According to DFT (PBEsol), tetragonal Co2 Nb1 Si2 Ta1 (space group P-4m2) ((001) biaxial strain, ε = +0.75%) has a lowest optical phonon frequency at Γ (imaginary shown as negative) of 147.8 cm^-1.
At the DFT (PBEsol) level, tetragonal As1 B2 P1 (space group I-42d) shows a lowest optical phonon frequency at Γ (imaginary shown as negative) of 212.9 cm^-1.
According to DFT (PBEsol), Zn2GeTe4 (space group I-42m) has a lowest optical phonon frequency at Γ (imaginary shown as negative) of 53.66 cm^-1.
At the DFT (PBEsol) level, tetragonal Ga1 In5 Rh4 Ru2 (space group I4mm) (under uniaxial strain of +3% in the [110] direction) shows a lowest optical phonon frequency at Γ (imaginary shown as negative) of 64.18 cm^-1.
According to hybrid DFT (HSE06), CuCd2GaTe4 (space group I-42m) has a lowest optical phonon frequency at Γ (imaginary shown as negative) of 45.91 cm^-1.
At the hybrid DFT (HSE06) level, monoclinic Hf1 Hg3 N6 Ti2 (space group C2/m) shows a lowest optical phonon frequency at Γ (imaginary shown as negative) of 42.66 cm^-1.
According to DFT (r2SCAN), orthorhombic Cd3 S2 Se1 (space group Immm) has a lowest optical phonon frequency at Γ (imaginary shown as negative) of 61.86 cm^-1.
According to DFT (PBEsol), tetragonal Hg1 La1 O1 P1 (space group P4/nmm) has a lowest optical phonon frequency at Γ (imaginary shown as negative) of 33.40 cm^-1.
According to PET-OMat-S (machine-learned potential), cubic Hf1 Mn4 Ti1 (space group F-43m) has a lowest optical phonon frequency at Γ (imaginary shown as negative) of 141.8 cm^-1.
At the DFT (PBEsol) level, tetragonal As2 La1 Pt2 (space group I4/mmm) shows a lowest optical phonon frequency at Γ (imaginary shown as negative) of 77.21 cm^-1, a phonon-limited basal-plane resistivity at 300 K of 21.76 micro-ohm cm, a c-axis resistivity due to electron-phonon scattering at 300 K of 59.16 micro-ohm cm, an electron-phonon coupling parameter of 0.701 and an electron mean free path (EMFP) at 300 K of 5.066 nm.
At the hybrid DFT (HSE06) level, orthorhombic Cs3 Po2 Ta1 Te2 (space group Fmm2) shows a lowest optical phonon frequency at Γ (imaginary shown as negative) of 23.77 cm^-1.
According to DFT (PBEsol), trigonal Al1 As3 B1 In1 (space group P3m1) has a lowest optical phonon frequency at Γ (imaginary shown as negative) of 43.37 cm^-1.
According to MACE-MPA-0 (machine-learned potential), orthorhombic Cu2 Ir1 Ti1 (space group Pmm2) has a lowest optical phonon frequency at Γ (imaginary shown as negative) of 99.19 cm^-1.
At the MACE-MPA-0 (machine-learned potential) level, hexagonal Si1 Sn1 (space group P6₃mc) shows a lowest optical phonon frequency at Γ (imaginary shown as negative) of 34.48 cm^-1.
At the DFT (r2SCAN) level, V5Pd (space group Cmmm) (-1.5% uniaxial strain along [001]) shows a lowest optical phonon frequency at Γ (imaginary shown as negative) of 141.1 cm^-1.
At the DFT (r2SCAN) level, monoclinic magnesium metastannate (space group C2/m) shows a lowest optical phonon frequency at Γ (imaginary shown as negative) of 89.91 cm^-1.